Task: estimate the HSEsol result for the (110) surface of intermetallic Hf2Ru in P4/mmm, No. 123 (9.1 Å thick film).
Answer: calculated E_g 0.00 eV

Q: What does HSE06 give for the (100) surface of Cs2RhF4Cl2 in I4/mmm, No. 139 (13.8 Å thick film)?
A: The calculated E_g is 2.05 eV.

Q: What does GGA-PBEsol give for Cd3Hg2Se2S3 in Imm2, No. 44 (remark: doubtful: the gap is so narrow that the bands may be crossed or inverted)?
A: The calculated E_g is 0.08 eV.

Task: estimate the GGA-PBEsol result for the (11-20) surface of HfTaCN in P3m1, No. 156 (9.3 Å thick film).
Answer: calculated E_g 0.00 eV

Task: estimate the LDA result for the (101) surface of TlAlPo2 in I4/mcm (10.7 Å film).
Answer: calculated E_g 0.73 eV

Task: estimate the GGA-PBEsol result for lead tin selenide (PbSn3Se4) in Cmmm, No. 65.
Answer: calculated E_g 0.00 eV

Q: What does HSE06 give for the (110) surface of intermetallic YSc2Cu in Cmcm, No. 63 (12.7 Å thick film)?
A: The calculated E_g is 0.00 eV.

Task: estimate the HSE06 result for the (11-20) surface of heterogenite (HCoO2) in R-3m, No. 166 (11.4 Å thick film).
Answer: calculated E_g 2.48 eV

Task: estimate the HSE06 result for the (001) surface of radium palladium oxide (Ra2PdO3) in Immm, No. 71 (13.5 Å thick film).
Answer: calculated E_g 1.59 eV

Q: What does HSE03 give for intermetallic CaMgAl in P-62m, No. 189?
A: The calculated E_g is 0.00 eV.

Task: estimate the HSE06 result for a (010) film of RuSnSe (about 9 Å thick (on the ordered crystal's own axes), with Te for the outermost Se).
Answer: calculated E_g 0.00 eV

Task: estimate the HSE06 result for a thin film exposing the (001) face of intermetallic SrMg6La5 (~8 Å slab cut parallel to {110} of the cubic parent structure, with Lu occupying the outermost La sites).
Answer: calculated E_g 0.00 eV